First-principles data

r²SCAN predicts that tetragonal Al2Au5 (space group I4/mmm, No. 139) (at 2.5 GPa) has a volume of 16 Å³ per atom.
PBEsol gives Y4CSeS (space group Imma) a volume of 23 Å³ per atom.
PET-OMAD-S (machine-learned potential) predicts that MgHg2Zn3Te6 (space group Cm) has a volume of 31 Å³ per atom.
PBEsol predicts that trigonal InGeO3 (space group P-31m, No. 162) has a volume of 15 Å³ per atom.
PBEsol gives L12 FePd3 (space group Pm-3m) (no spin) a volume of 13 Å³ per atom.
PET-OMat-S (machine-learned potential) gives Si2CO6 (space group C2) (+0.5% biaxial strain in the (001) plane) a volume of 11 Å³ per atom.
PET-OMat-S (machine-learned potential) predicts that orthorhombic Sn3Ag2Co2 (space group Amm2, No. 38) has a volume of 20 Å³ per atom.
PET-OMAD-S (machine-learned potential) predicts that orthorhombic Ge3SiC (space group Ima2, No. 46) has a volume of 18 Å³ per atom.
rev-vdW-DF2 predicts that monoclinic PtSn2ZrSe8 (space group P2/m, No. 10) (at 4 GPa) has a volume of 23 Å³ per atom.
PBEsol gives monoclinic In8Ge3 (space group C2/m, No. 12) a volume of 23 Å³ per atom.
PBEsol predicts that tetragonal MoTa4 (space group I4/m, No. 87) has a volume of 17 Å³ per atom.
EAM (force field) predicts that WMo (space group Cmm2) has a volume of 16 Å³ per atom.
PBEsol predicts that tetragonal Ni2Ca2O5 (space group P4/mmm, No. 123) (+2.4% (110) biaxial strain) has a volume of 11 Å³ per atom.
MACE-MPA-0 (machine-learned potential) gives trigonal Sn2AuNi9 (space group P-3m1, No. 164) a volume of 13 Å³ per atom.
PBEsol gives monoclinic SnTi2Pb3O9 (space group Cm, No. 8) (uniaxial [001] strain of -4.5%) a volume of 13 Å³ per atom.
SevenNet-0 (machine-learned potential) gives orthorhombic Cu3Sr2O5 (space group Cmmm, No. 65) (uniaxial [100] strain of -1.6%) a volume of 13 Å³ per atom.
r²SCAN+rVV10 predicts that orthorhombic Sn2STe (space group Amm2, No. 38) has a volume of 28 Å³ per atom.
r²SCAN predicts that rhombohedral B5PAs3Sb (space group R3m, No. 160) (+0.5% (0001) biaxial strain) has a volume of 14 Å³ per atom.
PET-OMat-S (machine-learned potential) gives Ni5Cu (space group P-6m2) a volume of 11 Å³ per atom.
r²SCAN gives tetragonal Al3LaMg4 (space group P4/mmm, No. 123) (-1% (100) biaxial strain) a volume of 24 Å³ per atom.
r²SCAN predicts that SbIn3S4Te2 (space group Cm) (-0.8% uniaxial strain along [001]) has a volume of 33 Å³ per atom.
PBEsol predicts that YPdAl5 (space group P4/mmm) (+1% uniaxial strain along [100]) has a volume of 18 Å³ per atom.
PBEsol gives trigonal Cr3Ta3C2N4 (space group P3m1, No. 156) a volume of 10 Å³ per atom.
r²SCAN predicts that Ba3BiO (space group Pm-3m) has a volume of 32 Å³ per atom.